Simulation summary

With r2SCAN, we obtain for Li3LaY2Se6 (C2/m, #12) an atomic volume of 24.2 A^3/atom.